First-principles data

With r²SCAN, we obtain for Pr3Mg4Tl4 in Immm (remark: 4f moments left out) a magnetization M of 0.00 Bohr magnetons per atom. Calculations on Ba2Zn2Sb3 in C2/m with r²SCAN+rVV10 yield a magnetization M of 0.00 Bohr magnetons per atom. With r²SCAN+U, we obtain for KMn(CO3)2 in P-1 a magnetization M of 0.00 Bohr magnetons per atom. With r²SCAN, we obtain for Nb5In in Cmmm a magnetization M of 0.00 Bohr magnetons per atom.